Formula	Space group	System	Functional	Remark	Uniaxial tensile stress (negative in compression) [GPa]
hexagonal Ga1 Ni1 Sc1	P-62m	uniaxial strain ∥ [1-100]: +1.5%	DFT (r2SCAN)	-	1.685
Mo3Co4Ni5	P4/mmm	-0.75% uniaxial strain along [110]	EAM (force field)	-	0.152
monoclinic C2 I1 K1 N2	C2/m	uniaxial strain ∥ [010]: +1%	mBEEF	-	0.081
trigonal Pb3 S4 Se2 Sn3	P3m1	uniaxial strain ∥ [11-20]: -2%	DFT (r2SCAN)	-	-1.046
orthorhombic Al2 Nd1 Ni1	Cmcm	uniaxial strain ∥ [001]: +1%	DFT (PBEsol)	-	0.921
trigonal Mo1 S8 Sn2 W1	P3m1	uniaxial strain ∥ [1-100]: -0.5%	rev-vdW-DF2	-	-0.894
cubic Ge1 Ir1 Mn1 Mo1	F-43m	uniaxial strain ∥ [001]: +1%	DFT (r2SCAN)	doubtful	2.002
monoclinic P1 Sb2 Te3	Cm	uniaxial strain ∥ [001]: +1%	SevenNet-0+D3(BJ) (machine-learned potential)	doubtful: the cells may differ in a second way, such as a distortion that only some of them made, so their differences needn't come from the stated change	-0.161
Bi-IV	-	uniaxial strain ∥ [001]: +4.5%	hybrid DFT (HSE06)	-	0.858
triclinic C10H18Br2N4S2Sn	P-1	uniaxial strain ∥ [010]: +2.4%	r²SCAN+D3(BJ)	-	0.421
InBi	P4/nmm	-2% uniaxial strain along [110]	r²SCAN-L	-	-0.670